Computed values

| compound | case | theory | remark | quadrupole coupling C_Q of ⁶⁷Zn [MHz] |
|---|---|---|---|---|
| InGaZnO4 quenched into the amorphous state at 3 K ps⁻¹ | Zn atom (bonded to 4 O; 3.35 Å from the defect) at interstitial H (charge -1; as a hydroxyl; nearest metals Ga at 2.4 Å, Zn at 2.5 Å, Zn at 2.6 Å, In at 2.7 Å and In at 2.8 Å) | LAK on r2SCAN geometries | such values missed their lab check; a learned potential made the glass; metals trap two of the electrons, and in HSE06 such forms are almost never as stable as charge +1; includes a lasting rearrangement of the glass | 27.1 |